{"compound": "amorphous SiO2 with 4.1 OH per nm²", "system": "reaction O-H* + Mn(iPr-amd)2 → O-Mn(iPr-amd)* + HiPr-amd (Mn(iPr-amd)2 = bis(N,N'-diisopropylacetamidinato)manganese) at a full inhibitor layer of (dimethylamino)trimethylsilane (bound by SiMe3(NMe2) + H* → SiC3H9* + C2H7N; 2.8 per nm²), less one molecule per cell,, 1.45 nm² cell, gas at 10 Pa", "method": "transition-state theory on r2SCAN+rVV10", "remark": "not checked against measurements; crowded by its periodic images; one patch of a glass that a learned potential made; the slab has a lower form; with estimated vibrations", "log10 of the site-normalized net reaction rate in s⁻¹ at 150 °C, with competing channels neglected": -2.5, "log10 of the site-normalized net reaction rate in s⁻¹ at 250 °C, with competing channels neglected": -3.2, "log10 of the site-normalized net reaction rate in s⁻¹ at 350 °C, with competing channels neglected": -3.6}
{"compound": "bare Mo(110) surface", "system": "reaction HfCp2Me2 → HfC6H8* + C5H5* + CH3* (in which further bonds part too; HfCp2Me2 = bis(cyclopentadienyl)dimethylhafnium), surface cell area 1.12 nm²", "method": "r2SCAN+rVV10", "remark": "other bonds change too; the saddle covers only part of the step", "Hf-C interatomic distance at the TS geometry (min. of 5 bonds broken in the reaction) [Å]": 2.49, "longest hafnium–carbon distance in the transition state among the 5 such bonds broken in the reaction [Å]": 3.38, "lower bound on ν_imag of the transition state [cm^-1]": 46, "ZPE contribution to the energy of the transition state measured from the separated reactants [eV]": -0.25}